Tl2AuInS4 [I4/mcm]
functional: HSEsol
V/N: 25 A^3/atom

RbCuSc2Se4 [Cmcm]
functional: r2SCAN+rVV10
V/N: 23 A^3/atom